First-principles data

| Crystal | Case | Theory | Remark | Result |
|---|---|---|---|---|
| RuO3(ads) → RuO2(ads) + O(ads) on Ru(0001) at a CO precoverage of 7.9 nm⁻² | supercell area of 1.02 nm² | rev-vdW-DF2 | this method missed its lab check on clean surfaces' barriers; any barrier to entering the layer is left out | energy of the transition state relative to the gas-phase reactant -3.96 eV |
| the reaction Rh(C2H4)2(acac)* → Rh(CH3C(O)CHC(CH2)O)(C2H4)2* + H* on Rh(111) precovered with 23.5 B per nm² | 1.57 nm² cell, acac: acetylacetonate | optB88-vdW//rev-vdW-DF2 | the same calculation in rev-vdW-DF2 missed its lab check on clean surfaces' barriers; the layer has a lower arrangement that the search missed; the search may have missed a lower arrangement of the layer | energy of the transition state relative to the gas-phase reactant -0.74 eV |
| AlH2(CH3)* → AlH2* + CH3* on Al/Ir-terminated IrAl(110) | - | r2SCAN+rVV10//rev-vdW-DF2 | the same calculation in rev-vdW-DF2 missed its lab check; the barrier may be far too high, as the path may not begin at the reactant's lowest pose | energy of the transition state relative to the gas-phase reactant -2.88 eV |
| the reaction Al(CH3)I2* → Al(CH3)I* + I* on Mo(110) | - | r2SCAN+rVV10//rev-vdW-DF2 | the same calculation in rev-vdW-DF2 missed its lab check; the path may not begin at the reactant's pose | energy of the transition state relative to the gas-phase reactant -1.00 eV |
| the reaction CH3OH* → CH3* + OH* on Ir(111) precovered with 13.6 F per nm² | 1.03 nm² cell | rev-vdW-DF2 | this method missed its lab check on clean surfaces' barriers; any barrier to entering the layer is left out; only an estimate, as no saddle converged | energy of the transition state relative to the gas-phase reactant -0.66 eV |
| the reaction C2H6* → 2 CH3* on Al/Rh-terminated RhAl(110) | - | RPBE//rev-vdW-DF2 | - | energy of the transition state relative to the gas-phase reactant 2.95 eV |
| the reaction Cu(P(CH3)3)(acac)* → Cu(acac)* + P(CH3)3* on Al-terminated θ-CuAl2(001) | acac: acetylacetonate | r2SCAN+rVV10//rev-vdW-DF2 | the same calculation in rev-vdW-DF2 missed its lab check; the barrier may be far too high, as the path may not begin at the reactant's lowest pose | energy of the transition state relative to the gas-phase reactant -3.12 eV |
| reaction Al(CH3)2Cl* → Al(CH3)2* + Cl* on Al-terminated γ-TiAl(110) precovered with 8.8 Cl per nm² | supercell area of 1.37 nm² | rev-vdW-DF2 | this method missed its lab check on clean surfaces' barriers; the barrier may be far too high, as the path may not begin at the reactant's lowest pose; the surface itself rearranges; counts from the reactant's rearranged layer; the search may have missed a lower arrangement of the layer; may include a further rebuilding of the surface; the layer is metastable; getting through the layer probably has a higher barrier | energy of the transition state relative to the gas-phase reactant 0.76 eV |
| Si3H8* dissociation to SiH3SiH2SiH2* + H* over Si-precovered, Si-terminated tetragonal MoSi2(112) (16.9 adatoms/nm²) | supercell area of 1.24 nm² | optB88-vdW//rev-vdW-DF2 | the same calculation in rev-vdW-DF2 missed its lab check on clean surfaces' barriers; the layer has a lower arrangement that the search missed; the surface itself rearranges; counts from the reactant's rearranged layer | energy of the transition state relative to the gas-phase reactant -0.19 eV; energy of the transition state less that on the clean surface, both relative to the gas 0.07 eV |
| the reaction SiH4* → SiH3* + H* on Si-terminated C54-TiSi2(111) precovered with 8.8 Br per nm² | 1.36 nm² cell | RPBE//rev-vdW-DF2 | the layer has a lower arrangement that the search missed; the barrier may be too high, as the path starts above the reactants' lowest state; the surface itself rearranges; counts from the reactant's rearranged layer; the top may be too high, as its layer is in a higher form than the reactant's; the search may have missed a lower arrangement of the layer; may include a further rebuilding of the surface; the layer is metastable | energy of the transition state relative to the gas-phase reactant 2.32 eV |
| reaction Ti(CH3)2Cp2* → Ti(cyclo[CCHCHCHCH])(CH3)2(Cp)* + H* on Al-terminated Al3Ti(110) precovered with 2.7 CH3CH(CH2)CH3 per nm² | supercell area of 1.87 nm² | RPBE//rev-vdW-DF2 | the barrier may be too high, as the path starts above the reactants' lowest state | energy of the transition state relative to the gas-phase reactant 3.07 eV |
| Al(CH3CH(CH2)CH3)2Cl* → Al(CH3CH(CH2)CH3)2* + Cl* on the Al-terminated Al3Ta(110) surface | - | RPBE//rev-vdW-DF2 | - | energy of the transition state relative to the gas-phase reactant 0.08 eV |
| C2H4* → CH2CH* + H* on N-precovered Al/Sc-terminated Al3Sc(111) (13.8 N/nm²) | supercell area of 1.16 nm² | optB88-vdW//rev-vdW-DF2 | the same calculation in rev-vdW-DF2 missed its lab check on clean surfaces' barriers; the layer has a lower arrangement that the search missed; the barrier may be too high, as the path starts above the reactants' lowest state; the surface itself rearranges; counts from the reactant's rearranged layer; the top may be too high, as its layer is in a higher form than the reactant's; the layer is metastable | energy of the transition state relative to the gas-phase reactant 0.44 eV; energy of the transition state less that on the clean surface, both relative to the gas 0.37 eV |
| the reaction SiClI3* → SiI3* + Cl* on Si-terminated tetragonal WSi2(112) | - | RPBE//rev-vdW-DF2 | - | energy of the transition state relative to the gas-phase reactant 0.48 eV |
| reaction Si(CH3)3(N(C(CH3)(NCH(CH3)2))(CH(CH3)2))* → iPr-amd* + Si(CH3)3* on Cu(111) | iPr-amd: N,N'-diisopropylacetamidinate | RPBE//rev-vdW-DF2 | the surface itself rearranges | energy of the transition state relative to the gas-phase reactant 3.19 eV |
| reaction C2H6* → 2 CH3* on Si-terminated ZrSi2(021) (axes c < a < b) | - | RPBE//rev-vdW-DF2 | - | energy of the transition state relative to the gas-phase reactant 2.47 eV |